formula, symmetry, functional, formation energy [eV per atom]
WMoRu2 intermetallic, No. 47, PET-OMAD-S (machine-learned potential), 0.1